Computed values

According to r²SCAN+rVV10, an inhibitor layer of CF3C2H4SH (bound by CF3C2H4SH + NH2* → C3H4SF3* + NH3) on a-Si3N4 with 4.3 NH2/nm² and 4.3 NH/nm² (1.16 nm² cell) (remark: this method missed its lab check on layers' densities and losses; one patch of a glass that a learned potential made; the slab has a lower form; this layer may not form) has a reaction energy per additional molecule on increasing the coverage from 0 to 0.9 nm⁻² of -0.42 eV, a reaction energy per additional molecule on increasing the coverage from 0.9 to 1.7 nm⁻² of -0.36 eV, a reaction energy per additional molecule on increasing the coverage from 1.7 to 2.6 nm⁻² of -0.37 eV, a reaction energy per additional molecule on increasing the coverage from 2.6 to 3.4 nm⁻² of 0.03 eV and a reaction energy per additional molecule on increasing the coverage from 3.4 to 4.3 nm⁻² of 0.47 eV.
According to r²SCAN ΔSCF on r²SCAN+rVV10 geometries, an O atom (bonded to 2 H, and to Ru of the surface) of intact adsorbed H2O on (2×2)-O_hcp/Ru(0001) at θ_O = 0.25 (coverage 0.99 per nm²) (remark: not checked against measurements) has an O 1s binding energy shift relative to O bonded to 2 H in gas-phase H2O, with the work function of the adsorbate-free surface added of -1.02 eV, an initial-state contribution to ΔCEBE(O 1s) w.r.t. O bonded to 2 H in an isolated H2O molecule, with the work function φ of the adsorbate-free slab added of 2.58 eV and a core-hole relaxation component of the oxygen 1s binding energy shift relative to O bonded to 2 H in an isolated H2O molecule, vacuum-aligned by adding the work function of the adsorbate-free slab of -3.60 eV.
According to HSE06, P on Si's site next to a vacancy of Si in 4H-SiC (P63mc) (4H polytype, charge 0, spin 3/2, on the hexagonal site of Si and the quasi-cubic site of Si, about Cs symmetry, nucleus: Si with 4 C at 1.83 to 1.91 Å, 1.83 Å from the atom with the most spin) has a spin-up minus spin-down electron count in the atom's Voronoi cell of 0.010 electrons, a Ns↑ − Ns↓ in the atom's PAW sphere of -0.003 electrons, a PAW-sphere p spin population of the atom of -0.007 electrons and an integrated d spin density inside the atomic PAW sphere of 0.011 electrons.
At the scalar-relativistic r²SCAN level, a neutral Ca atom interacting with a neutral La atom in vacuum (lowest electronic state found, classical scattering by the repulsive part of the potential, Ca striking La at rest, by laboratory energy) (remark: not checked against measurements) shows a Sn(E = 129 eV) of 216 eV Å², a Sn(E = 387 eV) of 388 eV Å², a Sn(E = 1289 eV) of 653 eV Å² and a Sn(E = 3866 eV) of 993 eV Å².
At the transition-state theory on ωB97M(2)//PBE0-D3(BJ) level, the gas-phase reaction SiH3(iPr) → SiH2 + C3H8 (remark: not checked against measurements) shows a lg(k∞/s⁻¹) at T = 200 °C of -18.5, a lg(k∞/s⁻¹) at T = 300 °C of -12.9 and a lg(k∞/s⁻¹) at T = 400 °C of -9.0.
According to LAK with a full core hole on r²SCAN geometries, the O atom (of those within 4 Å) whose 1s level changes most at an O vacancy (charge +2) in InGaZnO4 (amorphous) (remark: such values missed their lab check; a learned potential made the glass; some sites include a lasting rearrangement of the glass) has a center of gravity of the O K-edge absorption between 528 and 548 eV, averaged over the 4 sites with 2 In and 1 Ga nearest neighbors (1 eV broadening, calibrated against the experimental ZnO peak) of 538.20 eV, an O K-edge XAS centroid (528–548 eV, 1 eV broadening, calibrated to the measured ZnO peak, averaged over the 9 O sites bonded to 2 In, 1 Ga and 1 Zn) of 538.44 eV, a center of gravity of the O K-edge absorption between 528 and 548 eV, averaged over the 6 sites with 3 In and 1 Ga nearest neighbors (1 eV broadening, calibrated against the experimental ZnO peak) of 538.27 eV, a center of gravity of the O K-edge absorption between 528 and 548 eV, averaged over the 4 sites with 3 In and 1 Zn nearest neighbors (1 eV broadening, calibrated against the experimental ZnO peak) of 538.26 eV, a center of gravity of the O K-edge absorption between 528 and 548 eV, averaged over the 6 sites with 1 In and 2 Ga nearest neighbors (1 eV broadening, calibrated against the experimental ZnO peak) of 538.60 eV and an O K-edge XAS centroid (528–548 eV, 1 eV broadening, calibrated to the measured ZnO peak, averaged over the 6 O sites bonded to 1 In, 1 Ga and 1 Zn) of 538.46 eV.
At the RPBE//rev-vdW-DF2 level, CH2C(O)CHC(CH2)O* → CH2C(O)CHC(CH)O* + H* on Rh(111) precovered with 6.0 CO/nm² (1.01 nm² cell) shows an energy barrier for the surface reaction from the adsorbed initial state of 1.21 eV, an Ea of the reverse step, with the products adsorbed apart as the reference of 0.97 eV and an ETS(covered) − ETS(clean), both relative to the gas phase of 1.24 eV.
According to ωB97M(2)//PBE0-D3(BJ), the gas-phase reaction W(C6H6)2 → W(C6H6) + C6H6 (remark: not checked against measurements; far from the other functionals; a ground state's spin is unsure) has a bond dissociation energy at 298 K (as an enthalpy) of 427.0 kJ/mol.